With MACE-MPA-0 (machine-learned potential), we obtain for In3PbBi (P2_1/m, No. 11) (remark: doubtful) a mean atomic volume of 29.5 Å³ per atom. With r²SCAN+D3(BJ), we obtain for Zr2I4BrCl (Pm, No. 6) (at 6 GPa) a mean atomic volume of 28.9 Å³ per atom. With LDA, we obtain for TiVIr6 (P-6m2, No. 187) (at 20 GPa) a mean atomic volume of 13.0 Å³ per atom. Calculations on VNi5Cu2 (I4/mmm, No. 139) (+1.2% biaxial strain in the (001) plane) with r2SCAN yield a mean atomic volume of 11.0 Å³ per atom.